Simulation summary

[HSE06+BSE] scheelite-type BaMoO4 (I41/a), -3% uniaxial strain along [100]: binding energy of the lowest Q = 0 exciton = 2.014 eV, EX (lowest bright state) = 3.995 eV, n(589 nm) with excitonic effects = 1.943
[G0W0+BSE] POCl3 (Pmn21), at 1.5 GPa: binding energy of the lowest Q = 0 exciton = 2.518 eV, EX (lowest bright state) = 7.316 eV, photon energy at which the absorption coefficient reaches 10 μm⁻¹ = 7.174 eV, reflectance at 589 nm = 5.753 %, index of refraction n for 589 nm light = 1.631
[HSE06+BSE] RbInMo2O8 (P-3m1): binding energy of the lowest Q = 0 exciton = 2.472 eV, EX (lowest bright state) = 3.977 eV, n(589 nm) with excitonic effects = 1.806
[HSE06+BSE] LaCuF6 (R-3m) (remark: doubtful): binding energy of the lowest Q = 0 exciton = 2.843 eV, EX (lowest bright state) = 2.483 eV
[HSE06+BSE] AgZrPO5 (C2/c): binding energy of the lowest Q = 0 exciton = 0.854 eV, EX (lowest bright state) = 3.851 eV, n(589 nm) with excitonic effects = 1.923
[G0W0+BSE] MgC2 (P42/mnm), +1.5% biaxial strain in the (110) plane, other dimensions held: binding energy of the lowest Q = 0 exciton = 0.523 eV, n(589 nm) with excitonic effects = 2.003
[HSE06+BSE] Ac2ZnO4 (I4/mmm, #139), -1% isotropic strain within the (001) plane: binding energy of the lowest Q = 0 exciton = 0.361 eV, n(589 nm) with excitonic effects = 2.101
[G0W0+BSE] rhombohedral S (R-3): binding energy of the lowest Q = 0 exciton = 1.055 eV, EX (lowest bright state) = 3.465 eV, reflectance at 589 nm = 14.83 %, index of refraction n for 589 nm light = 2.252; vs measured: S (α, orthorhombic, Fddd): refractive index 2.0377 (at 589 nm, orthorhombic)
[HSE06+BSE] COS (R3m, #160): binding energy of the lowest Q = 0 exciton = 4.365 eV, EX (lowest bright state) = 4.864 eV
[HSE06+BSE] ScYLa2O6 (P21/c, #14) (remark: doubtful): binding energy of the lowest Q = 0 exciton = 0.552 eV, EX (lowest bright state) = 5.693 eV, n(589 nm) with excitonic effects = 2.118
[HSE06+BSE] tetragonal scheelite VBiO4: binding energy of the lowest Q = 0 exciton = 0.298 eV, EX (lowest bright state) = 3.041 eV, photon energy at which the absorption coefficient reaches 10 μm⁻¹ = 2.872 eV, reflectance at 589 nm = 21.70 %, index of refraction n for 589 nm light = 2.744; vs measured: VBiO4 (phase not stated): refractive index 2.45 (single crystal, at 670 nm, mean refractive index)
[HSE06+BSE] GaZnF5 (Immm, #71), +3% [100] uniaxial strain, lateral dimensions fixed: binding energy of the lowest Q = 0 exciton = 1.246 eV, n(589 nm) with excitonic effects = 1.535
[G0W0+BSE] Sr3HfSnO7 (I4mm), on the lattice of Ca3HfSnO7: binding energy of the lowest Q = 0 exciton = 0.631 eV, EX (lowest bright state) = 5.392 eV, n(589 nm) with excitonic effects = 2.014
[HSE06+BSE] CBr3F (Pnma), at 6 GPa: binding energy of the lowest Q = 0 exciton = 1.210 eV, EX (lowest bright state) = 3.958 eV, n(589 nm) with excitonic effects = 2.099
[G0W0+BSE] Mo2WS6, two-dimensional structure, in-plane strain: +1.5%, biaxial: binding energy of the lowest Q = 0 exciton = 0.481 eV, EX (lowest bright state) = 1.978 eV
[HSE06+BSE] Y2Si2O7 (Fd-3m, #227), under uniaxial strain of +1% in the [110] direction: binding energy of the lowest Q = 0 exciton = 0.802 eV, n(589 nm) with excitonic effects = 1.996; vs measured: unstrained Y2Si2O7 (phase not stated): refractive index 1.731 (at 589 nm, least principal value)
[HSE06+BSE] MgScCsF6 (P312, #149): binding energy of the lowest Q = 0 exciton = 3.435 eV, EX (lowest bright state) = 6.148 eV, n(589 nm) with excitonic effects = 1.492
[HSE06+BSE] C2MgN2Se2 (P21/c, #14), external pressure of 3 GPa: binding energy of the lowest Q = 0 exciton = 0.551 eV, n(589 nm) with excitonic effects = 2.296
[HSE06+BSE] C4H8N10O8 (P-1, #2), +1.6% isotropic strain within the (010) plane: binding energy of the lowest Q = 0 exciton = 2.206 eV, EX (lowest bright state) = 2.176 eV
[HSE06+BSE] C (C2/m): binding energy of the lowest Q = 0 exciton = 0.304 eV, n(589 nm) with excitonic effects = 2.415; vs measured: C (diamond, Fd-3m): exciton binding energy 80.5 meV, or 0.0805 eV (free exciton, low excitation level), refractive index 2.42 (at 514.5 nm)
[HSE06+BSE] SnTiBr6 (Fm-3m): binding energy of the lowest Q = 0 exciton = 0.669 eV
[HSE06+BSE] Ti2SiGeO8 (I-4m2): binding energy of the lowest Q = 0 exciton = 0.596 eV, EX (lowest bright state) = 3.893 eV, photon energy at which the absorption coefficient reaches 10 μm⁻¹ = 3.835 eV, reflectance at 589 nm = 16.50 %, index of refraction n for 589 nm light = 2.368
[HSE06+BSE] Sc3O4Br (P4/mmm, #123), lattice fixed to that of Lu3O4Br: binding energy of the lowest Q = 0 exciton = 0.539 eV, n(589 nm) with excitonic effects = 2.176
[G0W0+BSE] SrSnTi2O6 (R3): binding energy of the lowest Q = 0 exciton = 0.502 eV, EX (lowest bright state) = 3.764 eV, n(589 nm) with excitonic effects = 2.255